Computed values

r²SCAN+D3(BJ) predicts that the (11-20) surface plane of Al2Pd4TiHf [#187] (8.4 Å film) has a surface energy per unit area of 2.2 J/m^2. hybrid DFT (HSE06) gives the (100) surface plane of PdMnYSi2 [#119] (6.0 Å film) (remark: doubtful: it includes the strain energy of another functional's geometry) a surface energy per unit area of 0.7 J/m^2. DFT (PBEsol) predicts that the (10-10) surface plane of ZrSc2N3 [#164] (8.3 Å film) has a surface energy per unit area of 3.0 J/m^2. DFT (PBEsol) predicts that the (110) surface plane of AlIr3V2 [#123] (3.9 Å film) has a surface energy per unit area of 3.0 J/m^2. hybrid DFT (HSE06) gives the (010) surface plane of Cu3Ni2Pt [#8] (7.8 Å film) (remark: doubtful: it includes the strain energy of another functional's geometry) a surface energy per unit area of 1.0 J/m^2. vdW-DF2 predicts that the (11-20) surface plane of Zr4C2SbS [#187] (8.5 Å film) (remark: doubtful: it includes the strain energy of another functional's geometry) has a surface energy per unit area of 1.6 J/m^2. r²SCAN+rVV10 gives the (010) surface plane of Sn6Au2NiPd [#14] (9.6 Å film) a surface energy per unit area of 0.9 J/m^2. DFT (LDA) predicts that the (110) surface plane of GaCu2Ti [#225] (4.2 Å film) (remark: doubtful: it includes the strain energy of another functional's geometry) has a surface energy per unit area of 1.9 J/m^2.